First-principles data

r2SCAN+rVV10 predicts that a single Fe adatom at an A step (with a square microfacet) of Zn(0001) (remark: this method missed its lab check on barriers; the adatom is metastable, as it's lower once it enters or rearranges the surface; it may sink or react before it hops; probably depends on the cell's size) has an activation energy for hopping down over the step edge, starting at the upper edge of 0.159 eV and an activation energy for step descent via the exchange mechanism, starting at the upper edge of 0.008 eV.